Calculated properties

| formula | case | functional | vibrational frequency of H in the fixed host (lowest of three modes) [cm⁻¹] | vibrational frequency of H in the fixed host (middle of three modes) [cm⁻¹] | vibrational frequency of H in the fixed host (highest of three modes) [cm⁻¹] |
|---|---|---|---|---|---|
| interstitial H in the Ru(10-10) subsurface | the most weakly bound atom of an adsorbed layer of 10.1 H atoms/nm² (7 per cell), with the others left on the surface, most stable site up to 2.15 Å deep | rev-vdW-DF2 | 834 | 906 | 948 |